Q: What does r²SCAN-L give for monoclinic NiPd2Te6 (No. 12)?
A: The theoretical VBM–CBM gap is 0.00 eV.

Q: What does r²SCAN+D3(BJ) give for a neutral S interstitial in TaW3S2Se6 (P-6m2) (48-atom cell)?
A: The density of states within about 0.4 eV of the Fermi energy is 0.176 states/eV per atom.

Task: estimate the r2SCAN result for orthorhombic Al4CuRu4Nb(010) (No. 38) (4.2 Å thick layer).
Answer: nearest-neighbor distance averaged over all atoms 2.551 Å, film thickness measured between the outermost atomic centers 2.337 Å and closest atom–atom distance 2.491 Å

Task: estimate the r²SCAN+rVV10 result for a Ta_Sn center in stannite-type copper zinc tin sulphide (1 out of 4) (remark: doubtful: the moment doesn't fit the electron count, so bands are partly filled on this k-mesh).
Answer: total magnetic moment per cell 0.774 Bohr magnetons and largest on-site spin moment 0.440 Bohr magnetons